At the r²SCAN level, near-interface W_In plus H in an a-HfO₂/a-In₃GaZn₂O₈ stack (d_int = 1.3 Å (in a-In₃GaZn₂O₈, from interface #1)) (remark: one site in one model; its depth differs with its charge; this method missed its lab check) shows an O–H bond length in charge state +4 of 0.972 Å, a harmonic O-H stretching-mode wavenumber (q = +4) of 3572 cm^-1, an anharmonic O-H stretch LVM frequency, charge state +4 of 3325 cm^-1, a harmonic O–²H stretching frequency, charge state +4 of 2600 cm^-1 and a ν_anh(O-D), charge +4 of 2470 cm^-1. At the r²SCAN level, missing O atom with H added, near the boundary of amorphous HfO₂ on amorphous InGa₃Zn₂O₈ (d_int = 0.7 Å (in a-InGa₃Zn₂O₈, from interface #1)) (remark: one site in one model; the passivant doesn't stay bonded at the defect; its depth differs with its charge; this method missed its lab check) shows an O–H bond length in charge state +3 of 0.975 Å, a harmonic O-H stretching-mode wavenumber (q = +3) of 3516 cm^-1, an anharmonic O-H stretch LVM frequency, charge state +3 of 3257 cm^-1, a harmonic O–²H stretching frequency, charge state +3 of 2559 cm^-1 and a ν_anh(O-D), charge +3 of 2424 cm^-1. At the r²SCAN level, Al on In's site with added H near the interface of amorphous HfO2 on amorphous In2O3 (6.7 Å into the amorphous In2O3 from interface 1) (remark: one site in one model; this method missed its lab check) shows an O–H bond length in charge state +1 of 1.023 Å, a harmonic O-H stretching-mode wavenumber (q = +1) of 2473 cm^-1 and a harmonic O–²H stretching frequency, charge state +1 of 1800 cm^-1. At the r²SCAN level, an O vacancy with added NH near the interface of amorphous Al2O3 on amorphous InGaZnO4 (6.4 Å into the amorphous InGaZnO4 from interface 1) (remark: one site in one model; the passivant doesn't stay bonded at the defect; this method missed its lab check) shows an O–H bond length in charge state +4 of 0.977 Å, a harmonic O-H stretching-mode wavenumber (q = +4) of 3524 cm^-1, an anharmonic O-H stretch LVM frequency, charge state +4 of 3304 cm^-1, a harmonic O–²H stretching frequency, charge state +4 of 2566 cm^-1 and a ν_anh(O-D), charge +4 of 2449 cm^-1.